{"compound": "Rb2CsNbO4", "space_group": "I-42m", "method": "SG4", "lowest optical phonon at the zone centre (negative if imaginary) [cm⁻¹]": 48.16, "mean electronic relative permittivity": 2.712, "long-wavelength refractive index (mean over directions)": 1.647, "birefringence (extraordinary less ordinary index)": -0.034}
{"compound": "In4GaAsSb4", "space_group": "Imm2", "system": "at 3 gigapascals", "method": "DFT-PBEsol", "lowest optical phonon at the zone centre (negative if imaginary) [cm⁻¹]": 23.99}
{"compound": "RhNiHg2", "space_group": "P4/mmm", "system": "with the lattice vectors of RhNiZn2", "method": "MACE-MPA-0 (machine-learned potential)", "lowest optical phonon at the zone centre (negative if imaginary) [cm⁻¹]": 71.26}
{"compound": "Ba2CaRuS6", "space_group": "I4/m", "method": "SevenNet-l3i5 (machine-learned potential)", "lowest optical phonon at the zone centre (negative if imaginary) [cm⁻¹]": -91.14}
{"compound": "AuSH", "space_group": "P-1", "method": "r2SCAN+D3(BJ)", "lowest optical phonon at the zone centre (negative if imaginary) [cm⁻¹]": -25.12}
{"compound": "YScGe2O7", "space_group": "C2", "system": "-2.4% biaxial strain in (001), no Poisson relaxation", "method": "DFT-r2SCAN", "lowest optical phonon at the zone centre (negative if imaginary) [cm⁻¹]": 52.88}
{"compound": "CsHO", "space_group": "Cmc2_1", "system": "(001) biaxial strain, ε = -1.5%", "method": "DFT-r2SCAN", "lowest optical phonon at the zone centre (negative if imaginary) [cm⁻¹]": 57.82, "mean electronic relative permittivity": 2.795, "long-wavelength refractive index (mean over directions)": 1.672}
{"compound": "Cu2InGaTe4", "space_group": "I-4", "system": "(110) biaxial strain, ε = +1.5%", "method": "DFT-r2SCAN", "lowest optical phonon at the zone centre (negative if imaginary) [cm⁻¹]": 55.90}